Calculated properties

With vdW-DF2, we obtain for Bi2Sn3Sb6 in #160 a formation energy of 0.0 eV per atom.

Calculations on TlAuI2 in C2/m with r2SCAN meta-GGA yield a formation energy of -0.5 eV per atom.

Calculations on SrMg2AsP in P3m1 (1 + 1 superlattice) with PET-MAD-S 1.6 (machine-learned potential) yield a formation energy of -1.2 eV per atom.

Calculations on Li2AuCu3 in P4/mmm with DFT (PBEsol) yield a formation energy of 0.0 eV per atom.

With PET-OMAD-S (machine-learned potential), we obtain for Cd2Sn2P3Sb in C2 a formation energy of 0.0 eV per atom.

Calculations on Zr3TiN2 in #38 with TM yield a formation energy of -1.3 eV per atom.

Calculations on CrNi2 in #194 with DFT-LDA yield a formation energy of 0.0 eV per atom.

With r²SCAN+SOC, we obtain for RbNS3 in #160 (remark: doubtful: it includes the strain energy of another functional's geometry) a formation energy of -0.1 eV per atom.